| crystal | case | functional | remark | ⁷¹Ga quadrupole coupling constant (C_Q) [MHz] |
|---|---|---|---|---|
| amorphous oxide of Ga and Zn in the atomic ratio 5:1 | Ga atom (bonded to 4 O; 2.85 Å from the defect) at an O vacancy (charge 0; the missing O was bonded to 3 Ga; nearest metals Ga at 1.6 Å, Ga at 1.6 Å, Ga at 2.9 Å, Zn at 3.7 Å and Ga at 3.7 Å) | LAK on r2SCAN geometries | such values missed their lab check; a learned potential made the glass | 27.7 |
| amorphous In-Ga-Zn oxide (In:Ga:Zn = 1:4:1) | Ga atom (bonded to 4 O; 3.49 Å from the defect) at an O vacancy holding one H (charge +1; as H on metal; the missing O was bonded to 1 In, 1 Ga and 1 Zn; nearest metals Ga at 1.9 Å, In at 2.1 Å, Zn at 2.2 Å, Ga at 3.5 Å and Zn at 3.6 Å) | HSE06 on r2SCAN geometries | such values missed their lab check; a learned potential made the glass | -15.2 |